{"compound": "AlAu2Sr2", "space_group": "C2/m, no. 12", "method": "vdW-DF-cx", "D(E) averaged from about 0.4 eV below to about 0.4 eV above EF [states/eV per atom]": 0.620}
{"compound": "CoRu5NbTa", "space_group": "P4/mmm, no. 123", "method": "HISS", "D(E) averaged from about 0.4 eV below to about 0.4 eV above EF [states/eV per atom]": 0.797}
{"compound": "Mg2Cd3S4Te", "space_group": "R3m", "system": "(11-20) surface, 4.2 Å film", "method": "r2SCAN+rVV10", "calculated smallest direct gap [eV]": 2.713}
{"compound": "PtSSe", "space_group": "P-3m1, no. 164", "system": "2D form, 4-layer", "method": "r2SCAN+D3(BJ)", "calculated energy gap [eV]": 0.30}
{"compound": "Ir3Si", "space_group": "I4/mcm", "system": "Bi substituting for Si, 25% Bi", "method": "SG4", "remark": "doubtful: the average over energy may be far from the value at the Fermi level itself, and can even change the other way", "D(E) averaged from about 0.4 eV below to about 0.4 eV above EF [states/eV per atom]": 0.566}
{"compound": "LiBaPO4", "space_group": "Cc", "system": "Si substituting for P, 1 in 6", "method": "DFT-r2SCAN", "calculated largest energy gap near the Fermi level [eV]": 4.634, "calculated energy separation between the highest filled and lowest empty states [eV]": 0.483}
{"compound": "AgAs2", "space_group": "P2_1/c, no. 14", "method": "DFT-PBEsol", "lowest optical phonon frequency at Γ (imaginary shown as negative) [cm-1]": 48.84}
{"compound": "V3TiC2P2", "space_group": "P3m1, no. 156", "method": "DFT-HSE06", "D(E) averaged from about 0.4 eV below to about 0.4 eV above EF [states/eV per atom]": 0.275}
{"compound": "Ni3Co8", "space_group": "C2/m, no. 12", "method": "DFT-r2SCAN", "D(E) averaged from about 0.4 eV below to about 0.4 eV above EF [states/eV per atom]": 0.835, "near-EF spin polarization [%]": -68.82, "maximum site-projected spin moment [Bohr magnetons]": 1.976}
{"compound": "FeMnSi2", "space_group": "P4/mmm, no. 123", "system": "neutral manganese antisite on the iron site, 32-atom simulation cell, with respect to the elemental phases", "method": "SevenNet-l3i5 (machine-learned potential)", "formation energy E_f [eV]": 0.05}
{"compound": "Cu2Ba2O3", "system": "(100) slab, around 13 Å in thickness, indices relative to the ordered structure's axes, outermost Ba exchanged for Ca", "method": "rev-vdW-DF2", "ionization potential (IP) [eV]": 4.33}
{"compound": "ordered Cd0.8Zn0.2Se0.2Te0.8", "space_group": "I-4m2, no. 119", "system": "aluminum substitutional on cadmium (next to 4 Te), 1 out of 20", "method": "DFT-HSE06", "calculated largest energy gap near the Fermi level [eV]": 1.407, "calculated energy separation between the highest filled and lowest empty states [eV]": 0.000}
{"compound": "BiSb5Se6Te3", "space_group": "P1, no. 1", "system": "neutral vacancy on the selenium sublattice (site 4 of 6), supercell size: 30 atoms", "method": "DFT (LDA)", "calculated energy separation between the highest filled and lowest empty states [eV]": 0.158}
{"compound": "TiSnO3", "space_group": "P2_1/m, no. 11", "method": "DFT-PBEsol", "formation energy from the elements [eV per atom]": -2.38}
{"compound": "Ba2MgBi2", "space_group": "Cmc21", "system": "(110) surface, 9.6 Å film", "method": "DFT-HSE06", "electron affinity [eV]": 2.10}
{"compound": "Pb3ZnSTe2Se", "space_group": "Pm", "method": "DFT-HSE06", "Pb3ZnSTe3–Pb3ZnSSe3 mixing energy (Amm2 endmembers as reference) [meV/atom]": 11.38}